polar orthorhombic Hf0.5Zr0.5O2 (S.G. 29, Pca21), 3.12% O site vacancies, uncompensated, (111) film, 0% biaxial strain, one Hf16Zr16O62 SQS; r2SCAN+rVV10 (remark: not checked against measurements); a: 5.247 angstrom; unit-cell edge b: 5.044 angstrom; c-axis lattice constant: 5.042 angstrom
Pca2₁ Hf0.5Zr0.5O2 with Al on 6.25% and Ta on 6.25% of the cation sites, cell and ions relaxed to zero stress, single Hf14Zr14Al2Ta2O64 SQS cell; HSE06 hybrid DFT (remark: not checked against measurements); a: 5.267 angstrom; unit-cell edge b: 5.004 angstrom; c-axis lattice constant: 5.047 angstrom
rs-AlN with 4.17 cation% Mg and 4.17 cation% Ti, cell and ions relaxed to zero stress, single Al44Mg2Ti2N48 SQS cell; DFT-LDA (remark: not checked against measurements); a: 4.031 angstrom
wurtzite-type Al0.83Sc0.17N with gadolinium substituted on 2.08% of the cation sites, cell and ions relaxed to zero stress, single Al39Sc8GdN48 SQS cell; DFT (PBEsol) (remark: not checked against measurements); a: 3.199 angstrom; c-axis lattice constant: 5.025 angstrom
layered hexagonal (held flat) AlN with Lu on 50% of the cation sites, stress-free, one quasi-random Al24Lu24N48 cell; DFT (PBEsol) (remark: not checked against measurements); a: 3.584 angstrom; c-axis lattice constant: 4.530 angstrom
wurtzite-type GaN with antimony substituted on 33.3% of the cation sites, cell and ions relaxed to zero stress, single Ga32Sb16N48 SQS cell; HSE06 hybrid DFT (remark: not checked against measurements); a: 3.294 angstrom; c-axis lattice constant: 5.634 angstrom
copper (space group No. 225), held under 8 GPa hydrostatic compression; r2SCAN meta-GGA; lattice constant a: 3.521 angstrom; vs expt.: Cu (cubic, Fm-3m) at ambient pressure: a = 3.61 Å
Mg-Ti co-doped wurtzite GaN with 8.33% Mg and 8.33% Ti on the cation sites, (0001) film, 0% biaxial strain, one Ga40Mg4Ti4N48 SQS; DFT (PBEsol) (remark: not checked against measurements); a: 3.209 angstrom; c-axis lattice constant: 5.183 angstrom
Zr5AlSb3 (space group No. 193); r2SCAN meta-GGA; lattice constant a: 8.691 angstrom; c lattice constant: 5.843 angstrom
wurtzite-phase Al0.67Sc0.33N in which 4.17% of the anions are replaced by carbon and 4.17% by oxygen, cell and ions relaxed to zero stress, single Al32Sc16C2N44O2 SQS cell; r2SCAN meta-GGA (remark: not checked against measurements); a: 3.277 angstrom; c-axis lattice constant: 4.976 angstrom
the 180° domain wall on (10-10) in wurtzite Al0.954Sc0.046N, the zigzag inversion boundary IDB*, one random arrangement of 216 sites; r2SCAN+rVV10; a-axis lattice parameter (single domain): 3.124 angstrom; c (single domain): 4.984 angstrom
NbS (space group P-6m2); r2SCAN meta-GGA; lattice constant a: 3.302 angstrom; c lattice constant: 3.312 angstrom; vs expt.: a = 3.32, c = 3.23 Å (WC type, S-poor, in equilibrium with Nb, X-ray powder diffraction)
random zinc-blende ZnSe0.5S0.5 alloy; r2SCAN meta-GGA; a: 5.527 angstrom; mean d(Se-Zn): 2.441 angstrom; mean d(S-Zn): 2.348 angstrom
rutile TiO2 with 1 Ti replaced by Mg and 1 oxygen vacancy in a supercell of 8 formula units, lowest-energy configuration found, (001) film under -2% biaxial strain, space group Cm, ideal rutile axes with a ≤ b; DFT (PBEsol) (remark: not checked against measurements); lattice constant a: 4.518 angstrom; cell parameter along the b axis: 4.518 angstrom; c lattice parameter: 3.016 angstrom; V_cell/Z: 30.77 Å^3; max. cell-angle deviation from 90°: 1.6 deg
Na3Hg2 (space group No. 136); r2SCAN meta-GGA; lattice constant a: 8.449 angstrom; c lattice constant: 7.700 angstrom; vs expt.: a = 8.52, c = 7.8 Å (tetragonal)
Hf-doped rutile TiO2 (1 Hf replacing Ti in 8 formula units), pseudomorphic (110) film on IrO2, Cm symmetry, referred to the ideal rutile axes with a ≤ b; DFT-LDA (remark: not checked against measurements; functionals give different space groups; for one orientation of the dopants); lattice constant a: 4.469 angstrom; cell parameter along the b axis: 4.469 angstrom; c lattice parameter: 3.140 angstrom; V_cell/Z: 31.35 Å^3; max. cell-angle deviation from 90°: 0.4 deg